r²SCAN+U+rVV10 gives CaCo4(TeO3)4Cl2 (space group C2/c) an in-plane mh* of 9.0 mₑ, a hole DOS effective mass of 4.8 mₑ, an effective DOS Nv (T = 300 K) of 2.7e+20 per cm³, a spacing between the uppermost valence band and the next one of like spin of 0.00 eV and an energy separation between the spin-up and spin-down valence-band maxima of 0.10 eV.